Formula  System  Theory  Remark  Segregation energy from a substitutional site in bulk NiAl (negative if bound) [eV]
Si on a Ni site at the Σ9 (221)[11̄0] symmetric tilt grain boundary of CsCl-structured NiAl  substituting for Ni 1.3 Å from the boundary plane, one solute atom per 0.74 nm²  r2SCAN meta-GGA  not checked against measurements  -1.77